- Ba2ZnAs2 (space group #36): r²SCAN+rVV10 first moment of the normalized barium partial phonon density of states 85 cm^-1, first moment of the normalized zinc partial phonon density of states 129 cm^-1, first moment of the normalized arsenic partial phonon density of states 132 cm^-1
- CuIn5Se8 (space group #111): r²SCAN+rVV10 first moment of the normalized copper partial phonon density of states 111 cm^-1, first moment of the normalized indium partial phonon density of states 123 cm^-1, first moment of the normalized selenium partial phonon density of states 144 cm^-1